* Hf2CN in R-3m: OFR2 mass per unit volume 13.28 g/cm3, D(E_F) 0.23 per eV per atom
* Hf3ZrN2 in C2/m: r2SCAN mass per unit volume 11.52 g/cm3, energy above the convex hull of competing phases 9 meV/atom, cohesive energy (E_coh) 7.08 eV/atom, D(E_F) 0.73 per eV per atom
* GaAlN2 in Pna21: r²SCAN+rVV10 mass per unit volume 4.78 g/cm3, cohesive energy (E_coh) 5.29 eV/atom
* AgCd2AlTe4 in I-42m: r²SCAN+rVV10 mass per unit volume 5.57 g/cm3, energy above the convex hull of competing phases 1 meV/atom, cohesive energy (E_coh) 2.89 eV/atom
* Hf24SnSi7O64 in P-42m: r2SCAN mass per unit volume 9.16 g/cm3, energy above the convex hull of competing phases 65 meV/atom, cohesive energy (E_coh) 7.40 eV/atom
* ZrSb in P63/mmc: r²SCAN+rVV10 mass per unit volume 7.00 g/cm3, cohesive energy (E_coh) 5.19 eV/atom, D(E_F) 0.655 per eV per atom
* AgCuP2S2 in P21/m: r2SCAN mass per unit volume 4.34 g/cm3, energy above the convex hull of competing phases 36 meV/atom, cohesive energy (E_coh) 3.45 eV/atom
* KSb2Se4 in P-1: r²SCAN+rVV10 mass per unit volume 4.87 g/cm3, energy above the convex hull of competing phases -3 meV/atom, cohesive energy (E_coh) 3.05 eV/atom